Simulation summary

Ti2NbIn (Fm-3m)
functional: PBEsol+DMFT
long-time d-shell moment in the paramagnet (maximum over sites): 0.146 μ_B
highest instantaneous on-site magnetic moment of the d electrons: 1.696 μ_B
mass enhancement m*/m: 1.177